Simulation summary

r2SCAN+rVV10 run on atomic H adsorbed on Ge(100)-(2×1), with one OH and one H on each dimer, and every OH on the same side of the row, coverage 0.78 per nm² (remark: at best metastable, as a reacted form is lower in r2SCAN+rVV10; a bond of the surface opens) finished: length of the shortest adsorbate-to-surface H-Ge bond = 1.53 angstrom
r2SCAN+rVV10 run on SiH4 on the bare (110) surface of rutile GeO2, coverage 0.93 per nm², intact (remark: at best metastable, as a reacted form is lower in r2SCAN+rVV10) finished: length of the shortest adsorbate-to-surface H-Ge bond = 2.02 angstrom, largest Si-H bond length change upon adsorption = 0.034 angstrom